First-principles data

r2SCAN+SOC run on rhombohedral Zr₂VAl₃ in R3̄m, #166, ↑↓↑↓ spin stacking of (0001) planes finished: calculated band gap = 0.0 eV
DFT (r2SCAN) run on orthorhombic CdHgSn₂S₄ in Fmm2, #42, same cell size and shape as CdHgZn₂S₄ finished: mean nearest-neighbour distance = 2.460 Å, avg. NN distance at the Sn site (4 neighbors) = 2.708 Å